Calculated properties

r2SCAN molecular dynamics gives one impact of a neutral 25 eV Ar atom on chlorinated monoclinic HfO2(-111), with 2.3 terminal Cl and 6.9 bridging Cl per nm² (incident along the normal, aimed at a point 0.1 Å from the middle of the widest gap between the top atoms, on a line that passes 0.14 Å from O 0.6 Å below the top and 1.89 Å from Hf 0.1 Å below the top, slab at 0 K, depths below the host's highest atom, negative above it) (remark: the total energy wasn't well conserved; one trajectory, not a mean) a ΔE_pot(t = 305.7 fs) of 11.54 eV and a ΔE_pot(t = 515.7 fs) of 8.14 eV.
r2SCAN molecular dynamics predicts that one impact of a neutral 5 eV Cl atom on (100)-oriented Si slab with a 2×1 reconstruction and every dimer atom singly terminated by Cl (incident at 0° to the surface normal, trajectory 1.91 Å and 0.14 Å from two Si atoms at 1.2 Å and 2.5 Å below the top respectively, 0 K slab, depth zero at the host's highest atom and increasing inward) (remark: one trajectory, not a mean) has a ΔE_pot(t = 1.3 fs) of -0.28 eV, a ΔE_pot(t = 13 fs) of -0.26 eV, a ΔE_pot(t = 24.9 fs) of -0.01 eV, a ΔE_pot(t = 37.2 fs) of 0.38 eV, a ΔE_pot(t = 50 fs) of 0.46 eV and a ΔE_pot(t = 62.9 fs) of 0.07 eV.